Calculated properties

1. acetic acid adsorbed on a free monolayer of MoS2, associative (non-dissociative) adsorption at 0.72 nm⁻²: r2SCAN+rVV10 minimum nonbonded C(ads)···S(surf) distance 3.22 Å, largest Δd(C-H) on adsorption 0.007 Å, largest Δd(C-O) on adsorption -0.003 Å, largest Δd(O-H) on adsorption 0.002 Å